Simulation summary

## HgCdSi2As4 (space group I-4, #82)
HSEsol results
formation energy from the elements: -0.1 eV/atom

## BePO2N (space group P21, #4)
DFT-r2SCAN results
formation energy from the elements: -2.1 eV/atom

## maricite-type AgMnVO4
r2SCAN+U results
formation energy from the elements: -1.9 eV/atom

## Rb2SnCl2F2 (space group Pnma, #62)
r2SCAN+rVV10 results
formation energy from the elements: -2.4 eV/atom

## LaCoTeO6 (space group P312)
DFT-r2SCAN results
formation energy from the elements: -2.0 eV/atom

## GeSi11C12 (space group P-4m2, #115)
DFT-r2SCAN results
formation energy from the elements: -0.2 eV/atom

## CsInSi7Te12 (space group P1, #1)
DFT-HSE06 results
formation energy from the elements: -0.3 eV/atom

## InAl2Sb3 (space group Amm2)
r2SCAN+rVV10 results
formation energy from the elements: -0.1 eV/atom